Simulation summary

PBEsol on HSE06 geometries gives H(i)-Sc(Zr) in monoclinic ZrO2 (charge -1, spin 1/2, about C1 symmetry, nucleus: Zr with 7 O at 2.13 to 2.26 Å, with the most spin) (remark: hardly checked against measurements for such a metal; this charge is never the stable one; the orbital term is left out, and may be large; the isotropic part lacks core polarization) a ⁹¹Zr anisotropic hyperfine coupling constant b (A∥ = a + 2b) of -8.25 MHz.
r2SCAN on HSE06 geometries gives La on Hf's site next to a vacancy of O in HfZrO4 [Pc] (polar orthorhombic phase, Hf and Zr in alternate (001) planes, charge +2, spin 1/2, on the O site with 2 Hf and 1 Zr at a mean 2.11 Å, about C1 symmetry, nucleus: Zr with 7 O at 2.03 to 2.28 Å, 2.28 Å from the atom with the most spin) (remark: the defect's images may have set the spin's place; the isotropic part lacks core polarization; in a test radical the isotropic part was over 25% off the all-electron value) a ⁹¹Zr anisotropic hyperfine coupling constant b (A∥ = a + 2b) of -0.56 MHz.